Computed values

Task: estimate the r2SCAN+rVV10 result for a surface N atom (bonded to 3 Ga, and to Sn of the adsorbate; 0.1 Å above the adsorbate-free surface's top heavy atom) beside intact adsorbed Sn(NMe2)4 on clean (10-10)-oriented GaN surface (θ = 1.01 nm⁻²).
Answer: minimum N–Ga bond length 1.95 Å, longest N–Ga bond length 1.96 Å and N–Sn(ads) bond length 2.12 Å